First-principles data

1. InGaZnO4 in a low-density amorphous state at 5.53 g/cm³, O atom (bonded to 3 In and 1 Zn; 3.66 Å from the defect) at interstitial H (charge -1; as a hydroxyl; nearest metals Ga at 2.4 Å, In at 2.6 Å, In at 2.8 Å, Ga at 2.8 Å and In at 2.8 Å): HSE06 on r2SCAN geometries (remark: such values missed their lab check; a learned potential made the glass; the structure isn't a minimum in HSE06; metals trap two of the electrons, and in HSE06 such forms are almost never as stable as charge +1; includes a lasting rearrangement of the glass) C_Q (e²qQ/h) of ¹⁷O 0.65 MHz
2. Al7ScN8 (Cm), titanium in an interstitial position, ordered alloy: r2SCAN with HSE06 band edges (remark: a lower state may be missing; an unsure finite-size correction; such peaks were too low in GaN) emission peak energy for radiative electron capture in charge state +3 2.23 eV
3. the gas-phase ion-pair formation e⁻ + OsO2Cl → OsO2⁺ + Cl⁻ + e⁻: r2SCAN-D4//ωB97X-D3(BJ) (remark: not checked against measurements) thermochemical threshold at 0 K 10.52 eV
4. formation of 2 NH2* from N2H4* on Ru(0001) with acac preadsorbed at an areal density of 1.9 nm⁻², 1.59 nm² cell, acac: acetylacetonate: harmonic transition-state theory on optB88-vdW//rev-vdW-DF2 (remark: the same calculation in rev-vdW-DF2 missed its lab check on clean surfaces' barriers) log10 kf(200 °C) in s⁻¹ 8.1, log10 kf(300 °C) in s⁻¹ 9.0, log10 kf(400 °C) in s⁻¹ 9.7, log10 of the reverse reaction rate per site in s⁻¹ at unit coverages and 300 °C -1.6
5. H loss from CH3CCH2* to give CH2CCH2* and H* on the N-terminated (10-11) facet of epsilon-TaN: harmonic transition-state theory on rev-vdW-DF2 (remark: this method missed its lab check on barriers) log10 kf(200 °C) in s⁻¹ 10.1, log10 kf(300 °C) in s⁻¹ 10.7, log10 kf(400 °C) in s⁻¹ 11.0, log10 of the reverse reaction rate per site in s⁻¹ at unit coverages and 300 °C 2.9
6. α-Al2O3 (R-3c), argon in an interstitial position: r2SCAN (remark: may be far off, from a poor partition) QTAIM charge of the Ar atom with the defect in the +3 charge state -0.10 e, QTAIM charge of the Ar atom with the defect in the 0 charge state -0.20 e, QTAIM charge of the Ar atom with the defect in the -2 charge state -0.24 e
7. gas-phase reaction [Sc(nPr)3]2 → 2 Sc(nPr)3: a collision-limit estimate on r2SCAN-D4//PBE0-D3(BJ) (remark: not checked against measurements) log10 of the upper-bound first-order rate constant (s⁻¹) in the high-pressure limit at 200 °C -1.0, log10 of the upper-bound first-order rate constant (s⁻¹) in the high-pressure limit at 300 °C 2.5, log10 of the upper-bound first-order rate constant (s⁻¹) in the high-pressure limit at 400 °C 5.0
8. 3C-SiC, chlorine replacing carbon, 3C polytype, charge +2, spin 1/2, about Td symmetry, nucleus: C with 4 Si at 1.86 to 1.89 Å, 4.49 Å from the atom with the most spin, mean of 12 alike: r2SCAN on HSE06 geometries (remark: the cell is far too small for this state) ∫(ρ↑ − ρ↓) dV over the atom's Voronoi cell 0.003 electrons
9. alpha-quartz SiO2, complex of carbon replacing silicon and germanium replacing silicon, charge -1, spin 1/2, about C1 symmetry, nucleus: O with 1 Si at 1.58 Å and 1 Ge at 1.80 Å, 1.8 Å from the atom with the most spin: PBEsol on HSE06 geometries (remark: this charge is never the stable one) isotropic hyperfine parameter a for ¹⁷O -73.9 MHz, ¹⁷O axial hyperfine parameter b with A∥ = a + 2b -4.22 MHz, CQ(¹⁷O) -6.14 MHz, ∫(ρ↑ − ρ↓) dV over the atom's Voronoi cell 0.032 electrons
10. Au (Fm-3m), Cd on Au's site at the coherent twin boundary on (111), ΔE = E(site) − E(bulk site): PBEsol on rescaled r2SCAN geometries (VASP) (remark: not checked against measurements) site energy ΔE in a hexagonal (ABA) stacking environment, 0.0 Å from the central plane of the planar defect -0.029 eV, site energy at 2.4 Å from the fault center (cubic stacking) -0.020 eV
11. hcp Ru(0001) / Zr-terminated CrB-type ZrSi(010) junction, stack order bottom → top, 15:7 coincidence-lattice match, strained by at most 2.1%, twist angle 5° between consecutive crystals' close-packed rows: LAK + Landauer transport (remark: the same calculation in r2SCAN missed its lab check on sharp joins of pure metals; an idealized interface) RA product 3.41 fΩ m², mean electron reflection probability for incidence from the lower Ru 88.7 %, R̄ (incident from the upper ZrSi) 41.2 %, specific Landauer conductance (per unit area) 0.1905 ×10¹⁵ S/m²
12. gas-phase dissociative electron attachment e⁻ + NbCl4(NHMe) → NbCl4⁻ + NHMe: r2SCAN-D4//ωB97X-D3(BJ) (remark: not checked against measurements) thermochemical threshold at 0 K 0.19 eV